Calculated properties

Crystal	Space group	System	Method	Remark	E_f [eV atom⁻¹]	experiment
BaZnGa2Al	I-4m2	-	r2SCAN meta-GGA	-	-0.43	-
CuPo	F-43m	-	HSE06 hybrid DFT	-	0.13	-
HfWNbC3	P3m1	-	RPA@r2SCAN	-	-0.54	-
LaLuAl2O6	P-3m1	-	HSE06 hybrid DFT	-	-3.29	-
Na2Zn2GeSn	P-6m2	-	GGA-PBEsol	-	-0.04	-
MgRuGa	Amm2	-	vdW-DF3-opt1	-	-0.23	-
Ba3TiO5	P-43m	-	DFT-LDA	doubtful: it includes the strain energy of another functional's geometry	-3.11	-
GeSi4C2	R3m	-	HSE06 hybrid DFT	-	0.36	-
CoAl2SO8	Cmmm	-	HSE06 hybrid DFT	-	-1.78	-
AuCu6In	P-6m2	-	PET-OMat-S (machine-learned potential)	-	-0.01	-
ScPtPdCu	Pmmm	-	rMS-RPBEl	-	-0.82	-
Hf6RuTeSe	P-6	-	HSE06 hybrid DFT	-	-0.62	-
SnPb3O6	R3	-	rev-vdW-DF2	-	-1.35	-
MgS (magnesium sulphide)	P63mc	initial space group P63mc	DFT-LDA	doubtful: it includes the strain energy of another functional's geometry	-1.51	MgS (Fm-3m): formation enthalpy = -333 kJ/mol
LaLuO3 (lanthanum lutetium oxide)	Imma	-	r2SCAN-L	-	-3.67	-
UFe4C4	I4/m	-	r2SCAN meta-GGA	doubtful: it includes the strain energy of another functional's geometry	0.09	-